{"formula": "RuCuAl3", "sg": "I4mm", "case": "+4.5% shear strain between [110] and [001]", "xc": "r2SCAN", "reflectance at 589 nm [%]": 47.95, "refractive index at 589 nm": 3.159, "extinction coefficient at 589 nm": 2.642, "refractive index at 193 nm": 1.574, "extinction coefficient at 193 nm": 2.529}
{"formula": "SnPb3SSe3", "sg": "I4mm", "xc": "PBEsol", "reflectance at 589 nm [%]": 57.45, "refractive index at 589 nm": 5.722, "extinction coefficient at 589 nm": 2.933, "refractive index at 193 nm": 1.120, "extinction coefficient at 193 nm": 1.442}
{"formula": "TiSe5", "sg": "No. 63", "xc": "r²SCAN+rVV10", "reflectance at 589 nm [%]": 47.80, "refractive index at 589 nm": 2.515, "extinction coefficient at 589 nm": 2.630, "refractive index at 193 nm": 1.093, "extinction coefficient at 193 nm": 1.450}
{"formula": "ZnPbSrSb2", "sg": "No. 36", "xc": "optPBE-vdW", "reflectance at 589 nm [%]": 56.03, "refractive index at 589 nm": 4.303, "extinction coefficient at 589 nm": 3.321, "refractive index at 193 nm": 0.565, "extinction coefficient at 193 nm": 1.826}
{"formula": "SnCr7", "sg": "No. 200", "case": "in the unit cell of Cr7Ge", "xc": "PBEsol", "reflectance at 589 nm [%]": 66.93, "refractive index at 589 nm": 3.884, "extinction coefficient at 589 nm": 4.809, "refractive index at 193 nm": 1.108, "extinction coefficient at 193 nm": 2.514}
{"formula": "Co3Ti", "sg": "No. 225", "xc": "PBEsol", "reflectance at 589 nm [%]": 59.26, "refractive index at 589 nm": 3.723, "extinction coefficient at 589 nm": 3.774, "refractive index at 193 nm": 0.660, "extinction coefficient at 193 nm": 2.144}
{"formula": "CrW3O12", "sg": "No. 107", "xc": "EV93", "reflectance at 589 nm [%]": 26.86, "refractive index at 589 nm": 2.736, "refractive index at 193 nm": 1.020, "extinction coefficient at 193 nm": 1.480}
{"formula": "FeCsO6I", "sg": "No. 149", "case": "pressurized to 5 GPa", "xc": "PBEsol", "remark": "doubtful: two programs disagree under PBEsol", "reflectance at 589 nm [%]": 24.42, "extinction coefficient at 193 nm": 0.830}
{"formula": "SnAu3", "sg": "No. 139", "xc": "mTASK", "reflectance at 589 nm [%]": 76.60, "refractive index at 589 nm": 2.096, "extinction coefficient at 589 nm": 5.122, "refractive index at 193 nm": 1.269, "extinction coefficient at 193 nm": 1.891}
{"formula": "BiIn4", "sg": "No. 164", "case": "shear strain of +3.6% between the [0001] and [11-20] directions", "xc": "OFR2", "reflectance at 589 nm [%]": 86.23, "refractive index at 589 nm": 1.563, "extinction coefficient at 589 nm": 6.232, "refractive index at 193 nm": 0.153, "extinction coefficient at 193 nm": 1.879}
{"formula": "MgCd2SnS4", "sg": "Imm2", "xc": "rev-vdW-DF2", "reflectance at 589 nm [%]": 32.10, "refractive index at 589 nm": 3.402, "extinction coefficient at 589 nm": 0.814, "refractive index at 193 nm": 1.635, "extinction coefficient at 193 nm": 1.821}
{"formula": "ordered Ge0.5Sn0.5Te", "sg": "No. 123", "case": "shear strain of +3% between the [001] and [110] directions", "xc": "r2SCAN", "reflectance at 589 nm [%]": 71.10, "refractive index at 589 nm": 3.461, "extinction coefficient at 589 nm": 5.292, "refractive index at 193 nm": 1.596, "extinction coefficient at 193 nm": 1.441}
{"formula": "RhSrO3", "sg": "No. 194", "xc": "TPSS", "reflectance at 589 nm [%]": 18.14, "refractive index at 589 nm": 2.478, "extinction coefficient at 589 nm": 0.109, "refractive index at 193 nm": 1.595}
{"formula": "K2NiF4-type Ca2GeO4", "xc": "HSE06+BSE", "reflectance at 589 nm [%]": 10.38, "refractive index at 589 nm": 1.951}
{"formula": "MoCo2CuAl4", "sg": "R-3m", "xc": "r²SCAN-L", "reflectance at 589 nm [%]": 46.71, "refractive index at 589 nm": 2.764, "extinction coefficient at 589 nm": 2.565, "refractive index at 193 nm": 1.964, "extinction coefficient at 193 nm": 2.582}
{"formula": "Al3TiN4", "sg": "No. 221", "case": "in the unit cell of Al3InN4", "xc": "TASK", "reflectance at 589 nm [%]": 3.598, "refractive index at 589 nm": 1.456, "extinction coefficient at 589 nm": 0.098, "refractive index at 193 nm": 2.486, "extinction coefficient at 193 nm": 1.043}
{"formula": "Cd3SeTe2", "sg": "No. 139", "xc": "PBEsol", "reflectance at 589 nm [%]": 40.92, "refractive index at 589 nm": 4.370, "extinction coefficient at 589 nm": 0.865, "refractive index at 193 nm": 1.323, "extinction coefficient at 193 nm": 1.463}
{"formula": "Pt4CuAl5", "sg": "P4/mmm", "xc": "PBEsol", "remark": "doubtful", "reflectance at 589 nm [%]": 63.73, "extinction coefficient at 589 nm": 3.644}
{"formula": "NiCuLuBaO5", "sg": "No. 99", "xc": "MVS", "reflectance at 589 nm [%]": 46.67, "refractive index at 589 nm": 1.329, "extinction coefficient at 589 nm": 2.132, "refractive index at 193 nm": 1.952, "extinction coefficient at 193 nm": 0.497}
{"formula": "tetragonal WO3", "sg": "No. 130", "case": "+1.5% uniaxial strain parallel to [001]", "xc": "TPSSh", "remark": "doubtful", "reflectance at 589 nm [%]": 22.61}
{"formula": "Al3Au2PtZr2Hf", "sg": "No. 38", "xc": "r2SCAN", "reflectance at 589 nm [%]": 51.21, "refractive index at 589 nm": 3.581, "extinction coefficient at 589 nm": 2.894, "refractive index at 193 nm": 1.915, "extinction coefficient at 193 nm": 2.139}
{"formula": "Au2Pd6Re", "sg": "No. 12", "case": "(010) plane strained biaxially by +0.5%", "xc": "PBEsol", "reflectance at 589 nm [%]": 69.25, "refractive index at 589 nm": 2.828, "extinction coefficient at 589 nm": 4.705, "refractive index at 193 nm": 1.127, "extinction coefficient at 193 nm": 1.656}
{"formula": "AlCuS2", "sg": "No. 160", "xc": "PBEsol", "reflectance at 589 nm [%]": 27.47, "refractive index at 589 nm": 3.132, "extinction coefficient at 589 nm": 0.448, "refractive index at 193 nm": 2.312, "extinction coefficient at 193 nm": 2.140, "experiment": "AlCuS2 (chalcopyrite, I-42d): refractive index 2.4"}
{"formula": "ordered W0.75Mo0.25O3", "sg": "No. 107", "case": "-2.4% uniaxial strain parallel to [100]", "xc": "PBEsol", "reflectance at 589 nm [%]": 21.05, "refractive index at 589 nm": 2.581, "refractive index at 193 nm": 1.497, "extinction coefficient at 193 nm": 0.822}